Computed values

MgCdPb2O4 [I4mm, #107], biaxially strained by -0.8% in the (001) plane
functional: r²SCAN+rVV10
strain normal to the (001) plane: 0.943 %

GeSi3 [P3m1]
functional: RPBE
calculated smallest direct gap: 0.479 eV

ScAl4BN6 [P3m1, #156]
functional: PBEsol
volume: 10.3 Å³/atom

ordered MoS0.75Te1.25 [P3m1, #156]
functional: rVV10
lowest optical phonon at the zone centre (negative if imaginary): 16.40 cm⁻¹